Simulation summary

Within r2SCAN+rVV10, Y2As [Cmcm] is found to have an interband ε2 (0.5 eV) of 30, an interband ε2 (0.75 eV) of 31, an interband ε2 (1 eV) of 25, an interband ε2 (1.25 eV) of 20, an interband ε2 (1.5 eV) of 14 and an interband ε2 (2 eV) of 11.

Within r2SCAN+rVV10, Ag6InBr12 [R-3, no. 148] is found to have an energy of formation of -0.46 eV per atom.

LuGa2 [Imma, no. 74] was studied in r²SCAN, where its elastic constant (C44) equals 68.8 GPa, its elastic constant (C55) equals 56.8 GPa and its elastic constant (C66) equals 76.2 GPa.

Within r²SCAN, HfTaC [Pnma, no. 62] is found to have a volume of 14.9 Å³ per atom.

LiAu3Sn4 [P63mc] was studied in r²SCAN, where its mean Bader basin volume (Li) equals 3.7 Å³, its mean Bader basin volume (Au) equals 27.4 Å³ and its mean Bader basin volume (Sn) equals 24.4 Å³.

Within r2SCAN+rVV10, Ba2MgPt3Sb4 [P-4m2, no. 115] is found to have a colour CIELAB (L*) of 68, a colour CIELAB (a*) of -3, a colour CIELAB (b*) of 1 and a colour CIELAB (C*) of 3.

Within r2SCAN+rVV10, NiAu2(CN)8·8H2O [P-1] is found to have an energy above hull of 294 meV/atom, a cohesive energy of 4.38 eV/atom, a density of 2.67 g/cm³ and a formation energy with spin-orbit coupling of -0.363 eV/atom.

Within r²SCAN, Pb2ZrTiO6 [I4mm, no. 107] is found to have a calculated least direct gap slope with log volume of 4.18 eV and a hydrostatic bulk modulus of 96.4 GPa. As measured, PbZr0.5Ti0.5O3 (alloy) has a bulk modulus of 76 GPa (ceramic, sample possibly porous).